DFT results

| formula | case | functional | remark | result |
|---|---|---|---|---|
| amorphous In-Ga oxide (In:Ga = 1:1) | In atom (neighbours O at 2.09, 2.14, 2.19, 2.26, 2.34 and 2.52 Å; nearest metal In at 3.13 Å; 2.22 Å from the defect) at an O vacancy (charge +2; the missing O was bonded to 4 In; nearest metals In at 2.1 Å, In at 2.2 Å, In at 2.2 Å, In at 2.2 Å and Ga at 3.4 Å) | LAK on r²SCAN geometries | such values missed their lab check, which had only other elements; a learned potential made the glass | ¹¹⁵In NMR quadrupolar coupling parameter C_Q 229 MHz; electric field gradient asymmetry parameter 0.71 |
| amorphous In-Ga-Zn oxide (In:Ga:Zn = 10:1:1) | In atom (with a share of the trapped electrons; neighbours O at 2.14, 2.15 and 2.26 Å; nearest metal In at 2.85 Å; 2.05 Å from the defect) at an O vacancy (charge 0; the missing O was bonded to 3 In and 1 Zn; nearest metals In at 2.1 Å, In at 2.1 Å, Zn at 2.6 Å, In at 2.9 Å and Zn at 3.7 Å) | LAK on r²SCAN geometries | such values missed their lab check, which had only other elements; a learned potential made the glass; the sign means little, as η is near 1 | ¹¹⁵In NMR quadrupolar coupling parameter C_Q 348 MHz; electric field gradient asymmetry parameter 0.95 |
| amorphous indium-zinc oxide (1:3 In:Zn) | In atom (bonded to 4 O; to 5 O without the defect; 2.23 Å from the defect) at an O vacancy (charge 0; the missing O was bonded to 2 In and 2 Zn; nearest metals Zn at 1.8 Å, In at 2.2 Å, In at 2.2 Å, Zn at 2.4 Å and Zn at 3.1 Å) | HSE06 on r²SCAN geometries | such values missed their lab check, which had only other elements; a learned potential made the glass; it may ionize in a larger cell | ¹¹⁵In NMR quadrupolar coupling parameter C_Q 132 MHz |
| amorphous In-Zn oxide (In:Zn = 5:1) | In atom (with a share of the trapped electrons; neighbours O at 2.12, 2.14, 2.17 and 2.19 Å; nearest metal In at 3.05 Å; 2.12 Å from the defect) at an O vacancy (charge 0; the missing O was bonded to 2 In and 1 Zn; nearest metals In at 1.2 Å, In at 2.1 Å, Zn at 2.2 Å, Zn at 3.1 Å and In at 3.4 Å) | HSE06 on r²SCAN geometries | such values missed their lab check, which had only other elements; a learned potential made the glass | ¹¹⁵In NMR quadrupolar coupling parameter C_Q -193 MHz; electric field gradient asymmetry parameter 0.55 |
| non-crystalline In–Ga–Zn oxide with [In]:[Ga]:[Zn] = 5:1:6 | In atom (bonded to 5 O; 2.80 Å from the defect) at an O vacancy (charge 0; the missing O was bonded to 3 In and 1 Zn; nearest metals Zn at 1.6 Å, In at 2.1 Å, In at 2.3 Å, In at 2.8 Å and In at 2.9 Å) | LAK on r²SCAN geometries | such values missed their lab check, which had only other elements; a learned potential made the glass | ¹¹⁵In NMR quadrupolar coupling parameter C_Q -200 MHz |
| non-crystalline In–Ga–Zn oxide with [In]:[Ga]:[Zn] = 2:3:1 | In atom (bonded to 7 O; to 6 O without the defect; 2.40 Å from the defect) at an O vacancy (charge +2; the missing O was bonded to 3 In and 1 Ga; nearest metals In at 2.4 Å, In at 2.4 Å, In at 2.5 Å, Ga at 2.6 Å and Ga at 2.6 Å) | LAK on r²SCAN geometries | such values missed their lab check, which had only other elements; a learned potential made the glass; includes a lasting rearrangement of the glass | ¹¹⁵In NMR quadrupolar coupling parameter C_Q -98 MHz |
| amorphous indium-gallium oxide (2:1 In:Ga) | In atom (bonded to 5 O; 3.93 Å from the defect) at interstitial H (charge +1; as a hydroxyl; nearest metals In at 2.5 Å, In at 2.7 Å, In at 2.7 Å, In at 2.8 Å and In at 2.9 Å) | LAK on r²SCAN geometries | such values missed their lab check, which had only other elements; a learned potential made the glass; the sign means little, as η is near 1 | ¹¹⁵In NMR quadrupolar coupling parameter C_Q 158 MHz |
| amorphous indium-zinc oxide (1:1 In:Zn) | In atom (bonded to 6 O; 2.33 Å from the defect) at an O vacancy (charge +2; the missing O was bonded to 4 In; nearest metals In at 2.2 Å, In at 2.3 Å, In at 2.4 Å, In at 2.8 Å and Zn at 3.2 Å) | LAK on r²SCAN geometries | such values missed their lab check, which had only other elements; a learned potential made the glass | ¹¹⁵In NMR quadrupolar coupling parameter C_Q -210 MHz |
| non-crystalline In–Ga–Zn oxide with [In]:[Ga]:[Zn] = 2:1:1 | In atom (bonded to 5 O; 2.64 Å from the defect) at an O vacancy with one H 3.7 Å away (charge -1; as H on metal; the missing O was bonded to 1 In, 1 Ga and 1 Zn; the metals nearest to the vacant site are In at 2.2 Å, In at 2.6 Å, Ga at 3.3 Å, Zn at 3.6 Å and Ga at 3.8 Å) | HSE06 on r²SCAN geometries | such values missed their lab check, which had only other elements; a learned potential made the glass; it may ionize in a larger cell; metals trap two of the electrons, and in HSE06 such forms are almost never as stable as charge +1; includes a lasting rearrangement of the glass | ¹¹⁵In NMR quadrupolar coupling parameter C_Q -261 MHz |
| amorphous In2O3 | In atom (bonded to 5 O; 3.94 Å from the defect) at an O vacancy holding two H (charge 0; as two H on metals; the missing O was bonded to 4 In; nearest metals In at 2.1 Å, In at 2.2 Å, In at 2.4 Å, In at 2.9 Å and In at 3.9 Å) | LAK on r²SCAN geometries | such values missed their lab check, which had only other elements; a learned potential made the glass; the sign means little, as η is near 1 | ¹¹⁵In NMR quadrupolar coupling parameter C_Q -159 MHz |
| amorphous In-Ga oxide (In:Ga = 3:1) | In atom (bonded to 5 O; 3.77 Å from the defect) at an O vacancy with one H 3.2 Å away (charge -1; as H on metal; the missing O was bonded to 4 In; the metals nearest to the vacant site are In at 1.8 Å, In at 1.8 Å, In at 2.4 Å, In at 3.8 Å and In at 3.8 Å) | HSE06 on r²SCAN geometries | such values missed their lab check, which had only other elements; a learned potential made the glass; metals trap two of the electrons, and in HSE06 such forms are almost never as stable as charge +1 | ¹¹⁵In NMR quadrupolar coupling parameter C_Q 217 MHz |
| non-crystalline In–Ga–Zn oxide with [In]:[Ga]:[Zn] = 3:2:1 | In atom (bonded to 6 O at 2.06 to 2.51 Å), melt-quench model no. 6, without defects | LAK on r²SCAN geometries | such values missed their lab check, which had only other elements; a learned potential made the glass | ¹¹⁵In NMR quadrupolar coupling parameter C_Q -165 MHz |
| amorphous indium-zinc oxide (2:1 In:Zn) | In atom (bonded to 5 O; to 6 O without the defect; 2.12 Å from the defect) at an O vacancy (charge 0; the missing O was bonded to 3 In and 1 Zn; nearest metals In at 1.6 Å, In at 2.1 Å, In at 2.4 Å, Zn at 2.7 Å and In at 3.7 Å) | HSE06 on r²SCAN geometries | such values missed their lab check, which had only other elements; a learned potential made the glass; it may ionize in a larger cell | ¹¹⁵In NMR quadrupolar coupling parameter C_Q 199 MHz |
| amorphous In-Ga-Zn oxide (In:Ga:Zn = 4:1:1) | In atom (neighbours O at 2.12, 2.13, 2.14, 2.18 and 2.22 Å; nearest metal Ga at 3.15 Å; 2.54 Å from the defect) at interstitial H (charge +1; as a hydroxyl; nearest metals In at 2.5 Å, Zn at 2.5 Å, In at 2.6 Å, In at 2.8 Å and In at 3.0 Å) | HSE06 on r²SCAN geometries | such values missed their lab check, which had only other elements; a learned potential made the glass | ¹¹⁵In NMR quadrupolar coupling parameter C_Q 253 MHz; electric field gradient asymmetry parameter 0.36 |
| amorphous indium-gallium oxide (1:2 In:Ga) | In atom (bonded to 6 O; 3.27 Å from the defect) at interstitial H (charge +1; as a hydroxyl; nearest metals Ga at 2.3 Å, Ga at 2.4 Å, In at 2.5 Å, Ga at 3.0 Å and In at 3.0 Å) | HSE06 on r²SCAN geometries | such values missed their lab check, which had only other elements; a learned potential made the glass | ¹¹⁵In NMR quadrupolar coupling parameter C_Q -125 MHz |
| a-InGaZnO4 at a low density of 5.53 g/cm³ | In atom (bonded to 6 O; 3.23 Å from the defect) at interstitial H (charge +1; as a hydroxyl; nearest metals In at 2.5 Å, In at 2.6 Å, Ga at 2.9 Å, In at 3.2 Å and In at 3.5 Å) | r2SCAN meta-GGA | such values missed their lab check, which had only other elements; a learned potential made the glass | ¹¹⁵In NMR quadrupolar coupling parameter C_Q 202 MHz; electric field gradient asymmetry parameter 0.77 |
| amorphous In-Zn oxide (In:Zn = 1:2) | In atom (bonded to 6 O; 3.67 Å from the defect) at an O vacancy holding one H (charge +1; as H on metal; the missing O was bonded to 1 In and 3 Zn; nearest metals Zn at 1.7 Å, In at 1.9 Å, Zn at 2.2 Å, Zn at 2.7 Å and In at 3.3 Å) | r2SCAN meta-GGA | such values missed their lab check, which had only other elements; a learned potential made the glass; the sign means little, as η is near 1 | ¹¹⁵In NMR quadrupolar coupling parameter C_Q -105 MHz; electric field gradient asymmetry parameter 0.99 |
| non-crystalline In–Ga–Zn oxide with [In]:[Ga]:[Zn] = 2:1:3 | In atom (bonded to 5 O; 2.81 Å from the defect) at interstitial H (charge +1; as a hydroxyl; nearest metals Zn at 2.6 Å, Ga at 2.8 Å, In at 2.8 Å, In at 2.8 Å and Ga at 2.9 Å) | LAK on r²SCAN geometries | such values missed their lab check, which had only other elements; a learned potential made the glass; includes a lasting rearrangement of the glass | ¹¹⁵In NMR quadrupolar coupling parameter C_Q 200 MHz |
| non-crystalline In–Ga–Zn oxide with [In]:[Ga]:[Zn] = 1:3:2 | In atom (bonded to 4 O and 1 H; to 5 O without the defect; 2.00 Å from the defect) at an O vacancy holding one H (charge -1; as H on metal; the missing O was bonded to 2 In, 1 Ga and 1 Zn; nearest metals Ga at 2.1 Å, In at 2.2 Å, Zn at 2.2 Å, In at 2.4 Å and Zn at 3.2 Å) | LAK on r²SCAN geometries | such values missed their lab check, which had only other elements; a learned potential made the glass; it may ionize in a larger cell; metals trap two of the electrons, and in HSE06 such forms are almost never as stable as charge +1 | ¹¹⁵In NMR quadrupolar coupling parameter C_Q 250 MHz |
| non-crystalline In–Ga–Zn oxide with [In]:[Ga]:[Zn] = 3:1:1 | In atom (bonded to 5 O; 2.89 Å from the defect) at an O vacancy holding one H (charge +1; as H on metal; the missing O was bonded to 3 In and 1 Zn; nearest metals In at 2.1 Å, In at 2.2 Å, Zn at 2.2 Å, In at 2.4 Å and Ga at 2.9 Å) | r2SCAN meta-GGA | such values missed their lab check, which had only other elements; a learned potential made the glass | ¹¹⁵In NMR quadrupolar coupling parameter C_Q 191 MHz; electric field gradient asymmetry parameter 0.07 |
| non-crystalline In–Ga–Zn oxide with [In]:[Ga]:[Zn] = 3:1:2 | In atom (bonded to 6 O; 3.81 Å from the defect) at interstitial H (charge +1; as a hydroxyl; nearest metals In at 2.5 Å, Ga at 2.5 Å, In at 2.6 Å, In at 2.7 Å and Zn at 2.8 Å) | LAK on r²SCAN geometries | such values missed their lab check, which had only other elements; a learned potential made the glass | ¹¹⁵In NMR quadrupolar coupling parameter C_Q 274 MHz |
| non-crystalline In–Ga–Zn oxide with [In]:[Ga]:[Zn] = 1:3:6 | In atom (bonded to 5 O at 2.05 to 2.17 Å), melt-quench model no. 8, without defects | r²SCAN with semicore states | such values missed their lab check, which had only other elements; a learned potential made the glass | ¹¹⁵In NMR quadrupolar coupling parameter C_Q -164 MHz |
| non-crystalline In–Ga–Zn oxide with [In]:[Ga]:[Zn] = 1:4:1 | In atom (bonded to 6 O; 3.82 Å from the defect) at an O vacancy (charge 0; the missing O was bonded to 1 In, 1 Ga and 2 Zn; nearest metals Zn at 1.7 Å, In at 1.7 Å, Zn at 1.8 Å, Ga at 2.4 Å and Ga at 3.6 Å) | r2SCAN meta-GGA | such values missed their lab check, which had only other elements; a learned potential made the glass | ¹¹⁵In NMR quadrupolar coupling parameter C_Q 277 MHz; electric field gradient asymmetry parameter 0.54 |
| amorphous In-Ga-Zn oxide (In:Ga:Zn = 5:1:3) | In atom (with a share of the trapped electrons; neighbours O at 2.16, 2.23, 2.24, 2.25 and 2.52 Å; nearest metal Zn at 2.75 Å; 2.0 Å from the defect) at an O vacancy (charge 0; the missing O was bonded to 3 In and 1 Zn; nearest metals Zn at 1.7 Å, In at 2.0 Å, In at 2.2 Å, In at 2.8 Å and Zn at 3.0 Å) | HSE06 on r²SCAN geometries | such values missed their lab check, which had only other elements; a learned potential made the glass; it may ionize in a larger cell; the sign means little, as η is near 1 | ¹¹⁵In NMR quadrupolar coupling parameter C_Q 180 MHz; electric field gradient asymmetry parameter 0.95 |
| non-crystalline In–Ga–Zn oxide with [In]:[Ga]:[Zn] = 1:1:4 | In atom (bonded to 6 O at 2.14 to 2.52 Å), melt-quench model no. 6, without defects | LAK on r²SCAN geometries | such values missed their lab check, which had only other elements; a learned potential made the glass | ¹¹⁵In NMR quadrupolar coupling parameter C_Q 190 MHz |